formula & symmetry & case & theory & result \\
\hline
AgCuNiO$_2$ & Pnma & - & PBE+U & largest spin moment on one atom 1.390 μB \\
MgCd2SnO4 & Imm2 & at 10 GPa & PET-MAD-S 1.6 (machine-learned potential) & volume 12.9 Å³ per atom \\